Compound	System	Theory	Remark	Bond dissociation energy at 0 K [eV]
gas-phase dissociation MoCpH(CO)3 → MoH(CO)3 + Cp	-	B2GP-PLYP-D3(BJ)//ωB97X-D3(BJ)	not checked against measurements	5.35
the gas-phase dissociation SiCl(OH) → SiCl + OH	-	ωB97M-V//ωB97X-D3(BJ)	not checked against measurements	5.37
gas-phase dissociation Te(OMe)2 → Te(OMe) + OCH3	-	CCSD(T)//ωB97X-D3(BJ)	not checked against measurements	2.45
gas-phase dissociation ZrCl(OMe)2 → ZrCl(OMe) + OCH3	-	r²SCAN-D4//ωB97X-D3(BJ)	not checked against measurements; a ground state's spin is unsure	5.02
PbCl → Pb + Cl (gas phase)	-	r²SCAN-D4//ωB97X-D3(BJ)	not checked against measurements; an atom's spin-orbit lowering may be too small	3.36
O atom loss from gaseous RuO2(OH)2 to form RuO(OH)2	-	B2GP-PLYP-D3(BJ)//ωB97X-D3(BJ)	not checked against measurements; a ground state's spin is unsure	4.63
gas-phase dissociation Se(NH2)(OiPr) → Se(NH2) + OiPr	-	ωB97M-V//ωB97X-D3(BJ)	not checked against measurements	2.25
gas-phase dissociation SiCl2(NEt2) → SiCl2 + NEt2	-	r²SCAN-D4//ωB97X-D3(BJ)	not checked against measurements	2.30
the gas-phase dissociation Mo(CO)3(CNMe) → Mo(CO)3 + CNMe	CNMe: methyl isocyanide	PBE0-D3(BJ)//ωB97X-D3(BJ)	not checked against measurements	1.86
the gas-phase dissociation BH2(SMe) → BH2 + SMe	-	PBE0-D3(BJ)//ωB97X-D3(BJ)	not checked against measurements	4.72
F atom loss from gaseous CH2FCF2 to form CH2FCF	parent molecule: 1,1,2-trifluoroethyl radical	CCSD(T)//ωB97X-D3(BJ)	not checked against measurements	4.53
gas-phase dissociation n-C3F7OCF=CF2 → CF2OCFCF2 + C2F5	parent molecule: perfluoro(propyl vinyl ether)	ωB97M-V//ωB97X-D3(BJ)	not checked against measurements	3.95
I atom loss from gaseous SnClI3 to form SnClI2	-	PBE0-D3(BJ)//ωB97X-D3(BJ)	not checked against measurements	2.30
F atom loss from gaseous PF2Cl to form PFCl	-	B2GP-PLYP-D3(BJ)//ωB97X-D3(BJ)	not checked against measurements	5.21
the gas-phase dissociation W(tBu)F5 → WF5 + tBu	-	r²SCAN-D4//ωB97X-D3(BJ)	not checked against measurements	1.84
gas-phase dissociation CuCl(CNMe) → CuCl + CNMe	CNMe: methyl isocyanide	ωB97M-V//ωB97X-D3(BJ)	not checked against measurements	2.12